First-principles data

| crystal | space group | case | theory | result |
|---|---|---|---|---|
| AlAsGa₃P₃ | Pm | - | r²SCAN | unit cell dimension a 6.401 Å; length of lattice vector b 3.885 Å; cell parameter along the c axis 6.729 Å |
| Al₆Co₂Ni₃Rh | Amm2 | neutral cobalt-on-aluminum antisite (next to 6 Al, 4 Co, 2 Ni and 2 Rh), 24-site supercell | PBEsol | DOS within ~0.4 eV of E_F 0.621 states/eV per atom; spin polarization near E_F -19.07 %; M_tot per cell 3.796 Bohr magnetons; largest single-site spin moment (m_max) 1.619 Bohr magnetons |